Computed values

With r2SCAN+rVV10, we obtain for P-3m1 Sm2O2S(0001) on Fm-3m HoN(100) a W_sep of 1.48 J m-2, a shortest nearest-neighbour distance across the interface of 2.17 Å and an interface dipole (ID) of 0.267 eV.

Calculations on Cu₂CdSiTe₄(110) (I4̄2m) on a Si₂CN₄(100) (Aea2) substrate with r2SCAN+rVV10 with HSE06 band edges yield a valence band discontinuity ΔE_v (positive if higher in Cu₂CdSiTe₄) of 2.13 eV and a conduction band discontinuity ΔE_c (positive if higher in Cu₂CdSiTe₄) of -2.50 eV.

Calculations on the In₀.₁₂₅Al₀.₁₈₇₅Ga₀.₆₈₇₅As₀.₅Sb₀.₅/InAs heterojunction on InAs(001) with HSE06 with spin–orbit coupling yield a conduction band discontinuity ΔE_c (positive if higher in InAs) of -0.611 eV, a valence band discontinuity ΔE_v (positive if higher in In₀.₁₂₅Al₀.₁₈₇₅Ga₀.₆₈₇₅As₀.₅Sb₀.₅) of 0.340 eV, a calculated band gap of In₀.₁₂₅Al₀.₁₈₇₅Ga₀.₆₈₇₅As₀.₅Sb₀.₅ of 0.571 eV and a calculated band gap of InAs of 0.300 eV.

With r2SCAN+rVV10 with HSE06 band edges, we obtain for GdNbO₄(010) (C2/c) on an InGaN₂(010) (Pmc2₁) [wurtzite (10-10)] substrate (remark: 4f levels left out) a valence band discontinuity ΔE_v (positive if higher in GdNbO₄) of -2.33 eV and a conduction band discontinuity ΔE_c (positive if higher in GdNbO₄) of 1.26 eV.